{"formula": "Ga3AlN2As2", "sg": "P3m1, trigonal", "xc": "PET-MAD-S 1.6 (machine-learned potential)", "remark": "without LO-TO splitting", "highest zone-center phonon frequency [cm-1]": 647}
{"formula": "titanium monoxide", "sg": "P-62m, hexagonal", "xc": "HISS", "remark": "without LO-TO splitting", "highest zone-center phonon frequency [cm-1]": 618}